Calculated properties

| Formula | Symmetry | System | Functional | Remark | Bader charge on Rh for defect charge state q = -2 [e] |
|---|---|---|---|---|---|
| Si2CN4 | Aea2 | Rh on Si's site | DFT-r2SCAN | this charge state isn't settled | 0.84 |